Simulation summary

We ran optB86b-vdW on D019 Fe3Ge (remark: doubtful: it includes the strain energy of another functional's geometry) and found that its E_f is -0.1 eV per atom.
When Mg3SbAs (Cmme) (at 1.5 GPa) is calculated with PET-MAD-S 1.6 (machine-learned potential), the mean atomic volume is 25 Å³/atom.
We ran DFT (PBEsol) on InAg4 (P-6m2) (+2.4% biaxial strain in the (0001) plane) and found that its density of states N(E) averaged over approximately E_F ± 0.2 eV is 0.259 states/eV per atom and its mean biaxial stress (tension positive) is 3.170 GPa.
When a sheet of TiSe2 is calculated with DFT (PBEsol), the lattice parameter a is 3.463 Å, the mean NN distance is 2.532 Å and the thickness d from the bottommost to the topmost atom is 3.109 Å.
When ilmenite CdSnO3 (R-3) is calculated with rSCAN, the electron effective mass is 0.20 m_e.
We ran DFT (PBE) on ZnCdMg2S4 (I-42m) and found that its electron effective mass is 0.21 m_e.
We ran SevenNet-0 (machine-learned potential) on B2 cobalt monoaluminide (Pm-3m) (+3% uniaxial strain along [111]) and found that its lowest ω_opt(Γ) (< 0 if imaginary) is 209.8 1/cm.
We ran DFT (PBE) on MgSnZn2O4 (P-42m) (at 8 GPa) (remark: doubtful) and found that its electron effective mass is 0.41 m_e.